| Compound | Symmetry | Theory | Theoretical E_g^dir [eV] |
|---|---|---|---|
| NaReO4 | Cmcm | HSE | 5.94 |